[HSE06+SOC] InRhO3 perovskite, holes in the valence band: 900 K Seebeck coefficient when doped to 1e+18 carriers per cubic centimeter = 832 μV/K, 900 K Seebeck coefficient when doped to 1e+19 carriers per cubic centimeter = 634 μV/K, 900 K Seebeck coefficient when doped to 1e+20 carriers per cubic centimeter = 435 μV/K, 900 K Seebeck coefficient when doped to 1e+21 carriers per cubic centimeter = 237 μV/K
[r²SCAN+SOC] CaB2O(OH)6·2H2O (space group #2), holes in the valence band (remark: The holes are so heavy that they may hop rather than move in bands, which the calculation assumes): 900 K Seebeck coefficient when doped to 1e+18 carriers per cubic centimeter = 829 μV/K, 900 K Seebeck coefficient when doped to 1e+19 carriers per cubic centimeter = 630 μV/K, 900 K Seebeck coefficient when doped to 1e+20 carriers per cubic centimeter = 432 μV/K, 900 K Seebeck coefficient when doped to 1e+21 carriers per cubic centimeter = 235 μV/K
[HSE06+SOC] Hg2CdTe2S (space group #36), holes in the valence band: 900 K Seebeck coefficient when doped to 1e+18 carriers per cubic centimeter = -134 μV/K, 900 K Seebeck coefficient when doped to 1e+19 carriers per cubic centimeter = 382 μV/K, 900 K Seebeck coefficient when doped to 1e+20 carriers per cubic centimeter = 250 μV/K, 900 K Seebeck coefficient when doped to 1e+21 carriers per cubic centimeter = 92 μV/K
[HSE06+SOC] Na2Ba2B10O17(OH)2 (space group #5), conduction electrons: 900 K Seebeck coefficient when doped to 1e+18 carriers per cubic centimeter = -580 μV/K, 900 K Seebeck coefficient when doped to 1e+19 carriers per cubic centimeter = -383 μV/K, 900 K Seebeck coefficient when doped to 1e+20 carriers per cubic centimeter = -194 μV/K, 900 K Seebeck coefficient when doped to 1e+21 carriers per cubic centimeter = -53 μV/K